DFT results

DFT (r2SCAN) run on aluminum on the zirconium site near the interface of a-ZrO₂ on a-Al₂O₃, site in the amorphous ZrO₂ film, 2.7 Å off interface 1, CN = 8 (O) (remark: one site in one model; includes a wider rearrangement of the stack; involves a charge at which the stack's own anions bond to each other; not converged with the cell's size; the same calculation in HSE06 missed its lab check) finished: thermodynamic charge-state transition energy (+1/-1) measured from the valence band top of amorphous ZrO₂ = 0.79 eV